ordered BiSbSTe0.5Se1.5 in Cm was studied in DFT (LDA), where its CBM effective mass equals 0.55 m_e.

Within PBEsol+SOC, MoPt2-type Ni2V is found to have a calculated electronic band gap of 0.0 eV.

Within DFT-PBEsol, Ba2SrS3 in P-3m1 is found to have a C33 of 76.85 GPa, a C44 of 37.43 GPa, a Poisson's ratio (Voigt–Reuss–Hill average) of 0.257, an isotropic aggregate VP of 4.514 km/s, a shear sound speed (polycrystalline) of 2.583 km/s and a ΘD (elastic) of 274.7 K.

Within HSE06@PBE, AuCl in I41/amd (+1.5% biaxial strain in the (001) plane) is found to have a calculated electronic band gap of 2.5 eV.

Within HSEsol, Ba3Cd3SbAs2H3 in R3 is found to have a C13 of 23.90 GPa, a C33 of 50.13 GPa, a C44 of 33.89 GPa, a Poisson's ratio (Voigt–Reuss–Hill average) of 0.228, an isotropic aggregate VP of 3.726 km/s and a shear sound speed (polycrystalline) of 2.212 km/s.

Within DFT (r2SCAN), Ga2Ir in Immm (same cell size and shape as IrAl2) is found to have a resistivity ρ at 300 K of 39 μΩ·cm.

Within rVV10, GaCrS3 in Cmc21 is found to have a net spin moment of 0.6 μ_B/atom.

CrNiF6 in R-3 was studied in DFT-PBEsol, where its maximum local spin moment equals 1.771 μB.

Within PET-OMat-S (machine-learned potential), Mg4Hg2SeTe5 in P3m1 (+0.8% [11-20] uniaxial strain) is found to have a lowest Γ-point phonon frequency excluding acoustic modes (imaginary reported as negative) of 15.77 cm⁻¹.

Ga2In2NP2As in Pmm2 was studied in DFT-PBEsol, where its calculated electronic band gap equals 0.0 eV.

Zn2AuTi3 in P4mm was studied in DFT (r2SCAN) (remark: without LO-TO splitting), where its highest optical phonon frequency at Γ equals 295 cm⁻¹.

AuPd2Sc in P4/mmm was studied in BEEF-vdW, where its ρλ figure of merit for basal-plane transport equals 40.77 10⁻¹⁶ Ω m² and its ρ0 × λ (∥ c) equals 32.98 10⁻¹⁶ Ω m².

Within SevenNet-l3i5+D3(BJ) (machine-learned potential), ScYO2S in P4mm is found to have a volume of 17 Å^3/atom.

Within AM05, HfGeTe in P4/nmm (remark: without LO-TO splitting) is found to have a highest optical phonon frequency at Γ of 209 cm⁻¹.

Li6PO5I in F-43m was studied in DFT-PBEsol, where its calculated electronic band gap equals 5.2 eV.

Within LAK, SnGeSi4 in P3m1 (P = 1 GPa) is found to have a volume of 23 Å^3/atom.